DFT results

Compound & Symmetry & Method & Enthalpy of formation [eV per atom] \\
\hline
PtNi3Ti2Si2 & Pm & SevenNet-l3i5 (machine-learned potential) & -0.72 \\
lithium vanadium fluoride (Li$_2$VF$_6$) & P4$_2$/mnm & PBE+U & -3.17 \\